Calculated properties

VNiO4 (P2/c, monoclinic), at 3 GPa by DFT-PBEsol -> net magnetic moment μ 0.15 Bohr magnetons per atom
CdMnO3 (I4/mcm), on the lattice of CdTiO3 by DFT-HSE06 -> net magnetic moment μ 0.60 Bohr magnetons per atom
CeZnIn (P63/mmc) by PBEsol+SOC -> net magnetic moment μ 0.24 Bohr magnetons per atom
Co7Au (Fm-3m), on the lattice of Co7Cu by DFT-PBEsol -> net magnetic moment μ 1.37 Bohr magnetons per atom
ScMn2Ga5 (I4/mmm), spins alternating (110) planes by DFT-PBEsol -> net magnetic moment μ 0.00 Bohr magnetons per atom
FeCoPt5 (R3m) by DFT-r2SCAN -> net magnetic moment μ 0.99 Bohr magnetons per atom
PtIrBaO6 (P312, trigonal), -0.5% biaxial strain in the (0001) plane by DFT (LDA) -> net magnetic moment μ 0.10 Bohr magnetons per atom
RuNiPt6Rh4 (P-1, triclinic) by HSE12s -> net magnetic moment μ 1.04 Bohr magnetons per atom
V2MgP2O10 (C2/m, monoclinic), +2% uniaxial strain along [010] by DFT-PBEsol -> net magnetic moment μ 0.13 Bohr magnetons per atom
TiMnSb2 (P-3m1, trigonal), spins 120° spiral by DFT-HSE06 -> net magnetic moment μ 0.00 Bohr magnetons per atom
SnRh6Cr (P4/mmm, tetragonal) by DFT (LDA) -> net magnetic moment μ 0.03 Bohr magnetons per atom
FeMnSe2 (P-4m2, tetragonal), -1.5% uniaxial strain along [001] by rev-vdW-DF2 -> net magnetic moment μ 0.71 Bohr magnetons per atom
WMnCaO6 (P312, trigonal) by vdW-DF-C09 -> net magnetic moment μ 0.33 Bohr magnetons per atom
InPt6Co (P4/mmm, tetragonal) by DFT (LDA) (remark: not the ground state) -> net magnetic moment μ 0.37 Bohr magnetons per atom
Mn2PdNi6 (C2/m) by LDA (VWN) -> net magnetic moment μ 1.09 Bohr magnetons per atom
B2 MnNi by OFR2 -> net magnetic moment μ 2.23 Bohr magnetons per atom
MoK2F6 (P-3m1, trigonal) by DFT-r2SCAN -> net magnetic moment μ 0.22 Bohr magnetons per atom
RaMoF6 (R-3m) by DFT-HSE06 -> net magnetic moment μ 0.25 Bohr magnetons per atom
VWS2Te2 (P-6m2, hexagonal), spins ferromagnetic by rev-vdW-DF2 -> net magnetic moment μ 0.09 Bohr magnetons per atom
Ru3CoAgAl4 (Fmm2), +3.6% biaxial strain in the (001) plane, other dimensions held by DFT-HSE06 -> net magnetic moment μ 0.33 Bohr magnetons per atom
MnRb3O4 (I-42m, tetragonal), at 2 GPa by PBEsol+U -> net magnetic moment μ 0.25 Bohr magnetons per atom
VS3 (P-1, triclinic), +4.5% shear strain between [100] and [010] by optB88-vdW -> net magnetic moment μ 0.00 Bohr magnetons per atom
Al3Np (Pm-3m, cubic) by LDA+SOC (remark: not the ground state) -> net magnetic moment μ 0.79 Bohr magnetons per atom
CrTe5 (Cmmm, orthorhombic) by DFT-PBEsol -> net magnetic moment μ 0.58 Bohr magnetons per atom
Cr3Co (Pm-3n) by DFT (LDA) -> net magnetic moment μ 0.15 Bohr magnetons per atom
Cr2Zr3C2N3 (I4mm, tetragonal) by DFT-PBEsol -> net magnetic moment μ 0.49 Bohr magnetons per atom
Al2InVCa2S8 (P-42m, tetragonal) by DFT (LDA) -> net magnetic moment μ 0.14 Bohr magnetons per atom
UCs2I6 (Fm-3m, cubic) by DFT-r2SCAN -> net magnetic moment μ 0.22 Bohr magnetons per atom
Zn3Cr3O8 (R-3m, rhombohedral), spins parallel by DFT-PBEsol -> net magnetic moment μ 0.57 Bohr magnetons per atom
Al3CuCo3 (R3m, rhombohedral) by DFT-r2SCAN -> net magnetic moment μ 0.77 Bohr magnetons per atom
AlCoF6 (R-3, rhombohedral), on the lattice of IrAlF6 by optB88-vdW -> net magnetic moment μ 0.50 Bohr magnetons per atom
LaRu2FeO6 (R3), +2.4% biaxial strain in the (0001) plane, other dimensions held by DFT-PBEsol (remark: doubtful: the cell isn't fully relaxed) -> net magnetic moment μ 0.30 Bohr magnetons per atom